Computed values

Within r2SCAN+rVV10, a shorted BaTiO3-based FeCAP (P4mm phase, (001) orientation) with Pd(001) electrodes (17 cation planes thick, ending in BaO, fcc Pd strained to fit the film, abrupt single-domain model, at the interface that the polarization points toward) (remark: not checked against measurements) is found to have a distance between the film's outermost cation plane and the first electrode plane of 2.89 Å, a first-layer buckling of the electrode of 0.15 Å, a Bader charge per unit area of the electrode half nearer the interface of -1.29 e/nm², a ⟨q_Bader⟩ of the film's outermost O atoms of -1.24 e and a height of the film's outermost O atom relative to its last cation plane of -0.11 Å.
A Ga atom (bonded to 5 O; 3.32 Å from the defect) at interstitial H (charge -1; as H on metal; nearest metals Ga at 1.5 Å, Ga at 3.0 Å, Ga at 3.1 Å, Ga at 3.1 Å and Ga at 3.2 Å) in glassy Ga2O3 was studied in LAK on r2SCAN geometries (remark: such values missed their lab check; a learned potential made the glass; usually not the lowest form at this charge), where its C_Q(⁷¹Ga) equals 14.5 MHz.
Nb3Te [Pm-3n] (r2SCAN structure) was studied in r2SCAN + spin-orbit coupling + Boltzmann transport with a constant mean free path (remark: the same calculation in r2SCAN missed its lab check), where its normal Hall coefficient at 295 K (low field, negative for n-type conduction) equals -2.87 ×10⁻¹⁰ m³/C.
interstitial O in amorphous In-Ga-Zn oxide (In:Ga:Zn = 4:1:1) (at a site where it rests at charge 0 as a peroxide ion, with O bonded to In at 2.16 Å, In at 2.18 Å, and O bonded to Zn at 2.07 Å, In at 2.32 Å, In at 2.40 Å) was studied in DFT-r2SCAN (remark: a learned potential made the glass; not checked against measurements, and a related check on crystals missed; one site in one model), where its transition level (0/2-) above E_v equals 0.55 eV.
Within transition-state theory on RPBE with PBEsol's prefactor, a single Cu adatom on Cu(100) with a 3:1 Cu:W mixed surface layer (remark: not checked against measurements; the search for paths was incomplete; a lower route may have been missed; a lower site may have been missed; the added element's arrangement is assumed) is found to have a site-to-site jump frequency per path along the easiest direction at 25 °C of 26000 s⁻¹, a site-to-site jump frequency per path along the easiest direction at 100 °C of 1.1e+06 s⁻¹, a site-to-site jump frequency per path along the easiest direction at 250 °C of 8.5e+07 s⁻¹ and a site-to-site jump frequency per path along the easiest direction at 400 °C of 9.2e+08 s⁻¹.
Within DFT-r2SCAN, interstitial H in a non-crystalline In-Ga-Zn mixed oxide (In:Ga:Zn = 2:1:2 by moles of metal) (charge -1, hydroxyl configuration, O coordinated to Ga at 1.89 Å and Zn at 1.97 Å, second-nearest O to H at 1.66 Å) (remark: a learned potential made the glass; this method's wavenumbers just missed their lab check) is found to have a calculated harmonic O-H stretch frequency of 2932 1/cm, a d_O-H of 1.004 Å and a Bader atomic charge of H of 0.63 e.
gaseous Sb(NMe2)2 was studied in ωB97M-V//PBE0-D3(BJ), where its spin multiplicity 2S+1 of the electronic ground state equals 2.
An O atom (bonded to 1 In and 2 Zn at 1.88 to 2.03 Å) in reduced-density amorphous InGaZnO4 (ρ = 5.24 g cm⁻³) (defect-free quenched configuration #7) was studied in LAK on r2SCAN geometries (remark: such values missed their lab check; a learned potential made the glass), where its ¹⁷O C_Q equals 4.80 MHz.